Mo-for-Al substitution at the Σ5 (310)[001] STGB of θ-CuAl₂ (1 solute atom per 0.91 nm²) was studied in RPBE (remark: not checked against measurements), where its solute-induced change in the work of separation per solute atom in the Rice-Wang model, solute staying where cleavage leaves it (negative = embrittling) equals 0.75 eV.
Within HSE, W_Ti in rutile TiO₂ (P4₂/mnm) (charge 0, spin 1, about Cs symmetry, nucleus: Ti with 6 O at 1.88 to 2.01 Å, 2.89 Å from the atom with the most spin) (remark: hardly checked against measurements for such a metal; much of the isotropic part may be the PAW potential's error; the orbital term is left out, and may be large) is found to have an isotropic HFCC of titanium-47 of 0.16 MHz.
Within PBEsol on r2SCAN geometries, an Ge atom dissolved interstitially in amorphous Ta₂O₅ (for q = 0, averaged over cells with only the lowest-energy site of each counted) (remark: not checked against measurements; a learned potential made the glass; the glass settled further in some cells) is found to have a formation energy in the Ge-rich limit (bulk Ge reference) of 1.71 eV and a solution energy relative to a free germanium atom of -2.43 eV.
Within GGA-PBEsol, a 2-atom Co cluster on bare Ge(100), with buckled dimers (p(2×2)) (lowest form found, including any reaction with the surface) (remark: the same calculation in r2SCAN+rVV10 missed its lab check; may include a change of the surface itself; an atom lies within the surface; it reacts with the surface, and a lower structure may well be missing) is found to have a binding energy per atom relative to isolated adatoms (positive = bound) of -0.08 eV.
Within HSE06 on r2SCAN+rVV10 geometries, antipolar orthorhombic Pbca HfO₂ with a scandium cation fraction of 12.5% and a compensating oxygen-vacancy concentration of 3.12% of O sites (in-plane lattice fixed to the polar phase's (001) plane at 0% biaxial strain, most stable orientation of this phase, one Hf₂₈Sc₄O₆₂ special quasirandom structure) (remark: not checked against measurements) is found to have a calculated band gap (counting any defect levels) of 5.40 eV.
Within B3LYP-D4/C-PCM with 12 explicit outer waters, the monocation [Sc(C₂H₄NO₂)₂(H₂O)₃]⁺ in water solution (capped octahedral, singlet, ligand bound by 2 amine N and 2 carboxyl O; ligand, in any protonation state: glycinate) is found to have an avg. d(Sc–O_carboxyl) of 2.119 Å, a mean length of the Sc–N bonds to the ligand's amine donors of 2.333 Å, an average scandium–water bond length of 2.207 Å, a number of hydrogen bonds donated to outer-sphere water molecules of 8 and a total number of HBs accepted from the outer solvating waters of 5.
The etch step ClF(g) → Cl (on the site's own Si) + F (on a further Si and a further Si), with the surface's Si-Si parted (the first reaction of ClF near the Si-Si dimer bond of (*Si)2(*SiF)SiF) on Si(100)-(2×1), with one F on each dimer atom (1.18 nm² cell) was studied in r2SCAN+rVV10, where its zero-point energy correction to the barrier relative to the adsorbed reactant equals -0.02 eV, its transition-state ZPVE relative to that of the separated reactants equals 0.00 eV, its change in zero-point energy upon adsorption, before reaction equals 0.02 eV and its vibrational zero-point correction to the product energy with respect to the infinitely separated reactants equals 0.03 eV.
Within r2SCAN+rVV10, the reaction Si-N + H2S → Si-SH + H-N of one molecule with one Si-N bond in a-SiOCN (11 at.% H, Si₄₀O₄₀N₁₈C₁₀H₁₄ supercell) (once reacted, for a typical 1.81 Å bond whose attacked Si has 2 O and 2 N neighbours and whose leaving N has 3 Si neighbours at 106° and 127° to the bond) (remark: the glass is a bond-switching model) is found to have an internuclear distance r between the attacked silicon and the leaving nitrogen of 2.85 Å, a Si–S distance (attacked atom to the molecule's S) of 2.21 Å, a separation of the migrating hydrogen from the molecule-derived sulfur of 1.94 Å and a N(leaving)–H(transferred) distance of 1.03 Å.
the GaN(101̄0) surface carrying 6.1 adsorbed fluorine atoms per nm², with no adsorbates beforehand (surface area of 0.99 nm² per cell) was studied in HSE06//r2SCAN+rVV10 (remark: a rebuilt layer, which a real surface needn't reach), where its valence band maximum of the slab's upper half relative to vacuum equals -6.67 eV and its lowest empty level of the top half of the slab, measured from vacuum equals -3.75 eV.
Within rev-vdW-DF2, OsOF₅ in solid form (molecular crystal, space group Pna2_1, Z = 4) is found to have a density of 5.055 g/cm³, a shortest unit-cell edge of 4.973 Å, a second-smallest lattice parameter, median(a, b, c) of 8.559 Å, a largest unit cell dimension of 9.300 Å and a lowest zone-centre optical phonon wavenumber of 27 1/cm.
Within r2SCAN+rVV10, the band of the rock of CH3 bonded to N (mixed with the N-C stretch of CH3 bonded to N; antisymmetric deformation of CH3 bonded to N; the highest in wavenumber of 3 such; one mode per cell) at the reacting site after the step O-Hf(C5H5)(NMe2)2* → O-HfH(C5H5)(NMe2)* + MeN=CH2 (earlier: HfCp(NMe2)3 binds at O-H and loses NMe2 as HNMe2) on Q³ α-cristobalite SiO₂(101) surface (4.9 SiOH nm⁻²) (in-plane cell area of 1.6 nm²) (remark: the product may have lower forms) is found to have a weight of the assigned motion in the band of 52 %.
Within rev-vdW-DF2 with spin-orbit coupling, a 6-layer stack of WS2 in AbA BcB AbA CaC AbA BcB stacking (sites lettered from the bottom, anions in capitals) (remark: not checked against measurements) is found to have a Γ-point valence band edge referenced to the upper vacuum level of -5.395 eV, a wavefunction weight on layer 1 from the bottom at the valence band edge Ev of 8 %, a wavefunction weight on layer 2 from the bottom at the valence band edge Ev of 33 %, a wavefunction weight on layer 3 from the bottom at the valence band edge Ev of 31 %, a wavefunction weight on layer 4 from the bottom at the valence band edge Ev of 17 % and a wavefunction weight on layer 5 from the bottom at the valence band edge Ev of 9 %.
Fe_Mg in MgO (charge +2, spin 2, about D4h symmetry, nucleus: Mg with 6 O at 2.06 to 2.16 Å, 4.25 Å from the atom with the most spin, mean of 2 alike) was studied in DD-PBE0 on HSE06 geometries, where its CQ(²⁵Mg) equals 2.06 MHz and its Voronoi spin population of the atom equals 0.005 electrons.
An H atom (neighbours Zn at 1.71 Å (which has 3 O), Zn at 1.74 Å (3 O); nearest O at 2.61 and 2.93 Å) at an O vacancy holding two H (charge 0; as two H on metals; the missing O was bonded to 4 Zn; nearest metals Zn at 1.8 Å, Zn at 2.1 Å, Zn at 2.4 Å, Zn at 2.8 Å and Ga at 3.4 Å) in a-In–Ga–Zn–O with cation ratio In:Ga:Zn = 1:3:6 was studied in HSE06 on r2SCAN geometries (remark: such values missed their lab check, which had only other elements; a learned potential made the glass), where its ²H quadrupolar coupling constant (C_Q) equals -0.037 MHz and its electric field gradient asymmetry parameter equals 0.64.
Within r²SCAN, an O atom (bonded to 2 Ga and 1 Zn; 2.54 Å from the defect) at interstitial H (charge -1; as H on metal; nearest metals Ga at 1.7 Å, Ga at 1.8 Å, Ga at 2.7 Å, Ga at 2.9 Å and Zn at 3.2 Å) in amorphous In-Ga-Zn oxide (In:Ga:Zn = 1:4:1) (remark: such values missed their lab check; a learned potential made the glass; usually not the lowest form at this charge) is found to have a ¹⁷O quadrupole coupling C_Q (eQV_zz/h) of 5.38 MHz and an electric field gradient asymmetry parameter of 0.76.
The In_Hf–v_O complex in baddeleyite-type HfO₂ (minimum-energy configuration at every charge state) was studied in HSEsol (remark: not checked against measurements), where its relaxation volume in charge state -1 with the Fermi level at the valence band maximum equals 1.7 Å^3, its relaxation volume (charge state -1, electron reservoir at the CBM) equals -0.1 Å^3, its slope of defect formation energy vs. (001) biaxial tensile strain, charge state -1, Fermi level at VBM equals 4 meV/% and its strain derivative of the defect formation energy under uniaxial tension along [100], charge state -1, Fermi level at the VBM equals -21 meV/%.
Within DD-RSH-CAM, H_P in ordered Ga₀.₇₅Al₀.₂₅P (P4̄3m) (ordered alloy) is found to have a minimum H–Al interatomic distance in charge state +2 of 1.68 Å, a distance of the H atom from the lattice site, charge +2 of 0.54 Å, a minimum H–Ga interatomic distance in charge state 0 of 1.81 Å, a distance of the H atom from the lattice site, charge 0 of 1.22 Å, a minimum H–Ga interatomic distance in charge state -1 of 1.64 Å and a distance of the H atom from the lattice site, charge -1 of 1.17 Å.
Within r2SCAN+rVV10, monoclinic Hf₀.₂₅Zr₀.₇₅O₂, space group P21/c, doped with yttrium (12.5% of cation sites) and containing 3.12% compensating oxygen vacancies (zero external stress, random alloy modelled by one Zr₂₁Hf₇Y₄O₆₂ SQS) (remark: not checked against measurements; a more distorted form of the stress-free polar phase is lower) is found to have an energy relative to the polar orthorhombic Pca2_1 phase of -32.4 meV per formula unit.
BH₃(ads) → BH₂(ads) + H(ads) on acetylacetonate-covered Rh(211) (1.7 ligands/nm²) (1.78 nm² cell, acac: acetylacetonate) was studied in r2SCAN+rVV10//rev-vdW-DF2 (remark: the same calculation in rev-vdW-DF2 missed its lab check on clean surfaces' barriers; the slab's lower magnetic state isn't used; the clean surface's cell may differ in width), where its TS energy shift, covered minus clean surface, gas-referenced equals -0.14 eV.
Within r²SCAN, a (001)-oriented surface of TiSi (Pnma) (FeB type, b < c < a, 20.0 Å slab relaxed in a 1×1 surface cell, cleaved between planes 1.28 Å apart, Ti-terminated on both sides, Ti atom 0.10 Å beneath the outermost atom) is found to have an outward displacement from the ideal bulk position of -0.17 Å, a lateral displacement relative to the bulk-terminated position of 0.24 Å, a q_Bader of 1.18 e and a nearest Ti–Si separation of 2.479 Å.
Ag migration by the vacancy mechanism in RhAl (Pm-3m) (on Al's site, paired with a vacancy of Al) was studied in PBEsol on r2SCAN geometries (remark: not checked against measurements; activation energies built on it missed their lab check), where its migration energy for three-dimensional diffusion equals 2.60 eV and its highest saddle-point energy for solute jumps, relative to the most stable solute–vacancy pair equals 2.60 eV.
the dissociation step SiH₃CH₃(a) → CH₃(a) + SiH₃(a) on the Si-terminated NiSi₂(111) slab with extra Si preadsorbed at an areal density of 15.6 nm⁻² (in-plane cell area 1.15 nm²) was studied in harmonic transition-state theory on RPBE//rev-vdW-DF2 (remark: the reactant is unbound in this method, so this means little), where its 200 °C forward rate constant, log10(k/s⁻¹) equals -10.1, its 300 °C forward rate constant, log10(k/s⁻¹) equals -6.3 and its 400 °C forward rate constant, log10(k/s⁻¹) equals -3.7.
One Ne atom in LaAlO₃ in non-crystalline form (most favorable site in one cell, center to nearest glass atom 2.54 Å before insertion, shortest contact after insertion 2.65 Å for Ne–O) was studied in PBE0-D3(BJ) on r2SCAN+rVV10 geometries (remark: not checked against measurements; a learned potential made the glass), where its gas insertion energy E_ins (w.r.t. the free gas, negative for binding) equals 0.24 eV.
Within PBEsol on r2SCAN geometries, vacancy-mediated hafnium diffusion in WC (P6̄m2) (W-site substitutional–vacancy pair, vacancy also on the W site) (remark: not checked against measurements; may not be converged with the cell's size) is found to have a solute–vacancy binding energy (positive = attractive) of 0.56 eV.
Within HSE06 on r2SCAN geometries, a Ga atom (neighbours O at 1.81, 1.82, 1.89 and 1.94 Å; nearest metal Zn at 2.86 Å; 3.39 Å from the defect) at an O vacancy holding one H (charge 0; as H on metal; the missing O was bonded to 2 Ga and 1 Zn; nearest metals Zn at 1.6 Å, Ga at 2.0 Å, Ga at 2.6 Å, Ga at 3.2 Å and Zn at 3.2 Å) in a-GaZnO (Ga:Zn = 1:2) (remark: a learned potential made the glass; it may ionize in a larger cell; this form is never the stable one in HSE06) is found to have a Ns↑ − Ns↓ in the atom's PAW sphere of 0.003 electrons, a p component of the local spin magnetization in the PAW sphere of 0.004 electrons and a d-projected spin population within the atomic PAW sphere of 0.001 electrons.
V_C in 3C-SiC (F4̄3m) (total spin moment of 0 μB in the +2 charge state and 1 μB in the +1 charge state) was studied in r²SCAN (remark: such values missed their lab check), where its ΔE_rel at q = +2, initial geometry q = +1 equals 0.56 eV, its Huang–Rhys factor for lattice relaxation after the charge-state change +1 → +2, evaluated in charge state +2 equals 12, its energy of the effective phonon mode at charge +2, 1D configuration coordinate for the +2/+1 transition equals 41 meV, its energy of the effective phonon mode at charge +1, 1D configuration coordinate for the +2/+1 transition equals 38 meV and its full width at half maximum of the emission band at 0 K for hole capture at charge +1 equals 0.40 eV.
2H-WSe2 (P63/mmc) with Te on 6.25% of the Se sites (2.0×10²¹ cm⁻³) (bulk layered crystal, periodic array of neutral dopants, at the undoped r2SCAN+rVV10 lattice, no spin-orbit coupling) was studied in r2SCAN on r2SCAN+rVV10 geometries (remark: not checked against measurements), where its energy of the conduction valley at 0.25 along K→H above the CBM, undoped host equals 0.255 eV, its doping-induced change in the energy of the conduction valley at 0.25 of the way along K→H relative to the CBM equals 0.081 eV, its Ev − Ev,K (undoped host) equals 0.225 eV and its doping-induced change in the energy separation between the valence band maximum and the valence valley at K equals -0.022 eV.
Within r²SCAN, Be_Mo in Mo₃Al (Pm3̄n) (remark: not checked against measurements) is found to have a Be impurity formation energy, referenced to bulk Be and bulk Mo of 1.73 eV.
the reaction cyclo[CH(SiI₃)CHCHCHCH]* → cyclo[CH(SiI₂)CHCHCHCH]* + I* on Si-terminated Mo₅Si₃(110) was studied in harmonic transition-state theory on RPBE//rev-vdW-DF2 (remark: an earlier saddle may be higher), where its 200 °C forward rate constant, log10(k/s⁻¹) equals 7.5, its 300 °C forward rate constant, log10(k/s⁻¹) equals 8.5, its 400 °C forward rate constant, log10(k/s⁻¹) equals 9.2, its lg(k_rev/s⁻¹) at 300 °C, site-normalised, unit coverages equals -3.7 and its log10 of the reactive sticking probability at 300 °C equals -10.2.
gaseous FeCpEt(CO)2⁺ (doublet, cation of: dicarbonyl(cyclopentadienyl)(ethyl)iron) was studied in ωB97X-D3(BJ), where its Hirshfeld α − β electron population of the cyclopentadienyl ligand equals -0.01, its Hirshfeld spin population of the C2H5 ligand equals 0.06, its min. Hirshfeld spin on one CO ligand equals -0.03 and its highest Hirshfeld spin population on one carbonyl ligand equals 0.02.
Within GGA-PBEsol, O in an interstitial site at the Si-terminated 3C-SiC(111)/Si-terminated CoSi₂(111) coincidence boundary (one solute atom per 1.10 nm², with SiC strained 1.5% and 1.5% to fit a 9:13 surface-cell match at 13.9° rotation) (remark: the same calculation in r2SCAN missed its lab check; an idealized interface, with no sites tried inside the SiC) is found to have a Rice-Wang ΔW_sep per solute, solute retained on the cleaved CoSi₂ surface (< 0 embrittling) of 0.20 eV.
Within PBEsol on r2SCAN geometries, La on Hf's site in HfB2 (P6/mmm) (remark: not checked against measurements; may not be converged with the cell's size) is found to have a La impurity formation energy, referenced to bulk La and bulk Hf of 4.62 eV.